DFT results

Q: What does PBE+D3(BJ) give for a sheet of MoSSe [Cm] (2 layers) (remark: doubtful)?
A: The conduction band minimum below the vacuum level is 3.74 eV.

Q: What does WC give for the S_Te defect (6-fold site) in a sheet of dibismuth tritelluride (1 out of 21)?
A: The conduction band minimum below the vacuum level is 4.66 eV.